DFT results

interstitial H near the interface of amorphous Al2O3 on amorphous InGa3Zn2O8, 0.6 Å into the amorphous Al2O3 from interface 1, bonded to 1 O at charge +1, bonded to 2 O at charge -1 by TASK (remark: one site in one model; one charge is only metastable; the H stays a proton, with its electrons on the stack's own atoms; the same calculation in HSE06 missed its lab check) → defect level (+1/0) above E_V of a-InGa3Zn2O8 4.39 eV, defect level (+1/-1) above E_V of a-InGa3Zn2O8 2.86 eV
an O vacancy with added N near the interface of amorphous HfO2 on amorphous InGa3Zn2O8, 1.0 Å into the amorphous HfO2 from interface 1 by HISS (remark: one site in one model; a metastable level in HSE06; includes a wider rearrangement of the stack; the same calculation in HSE06 missed its lab check) → defect level (+3/+2) above E_V of a-InGa3Zn2O8 3.33 eV, defect level (+2/+1) above E_V of a-InGa3Zn2O8 3.01 eV, defect level (+1/0) above E_V of a-InGa3Zn2O8 2.90 eV